Calculated properties

According to r2SCAN+rVV10, a surface Co atom (bonded to 9 Co, and to I of the adsorbate; 0.1 Å above the adsorbate-free surface's top heavy atom; one of 2 alike) beside intact adsorbed EtI on bare Co(0001) (coverage 1.19 per nm²) (remark: at best metastable, as a reacted form is lower) has a shortest bond length Co-Co of 2.44 Å, a longest bond length Co-Co of 2.52 Å and a bond length Co-I (to the adsorbate) of 2.62 Å.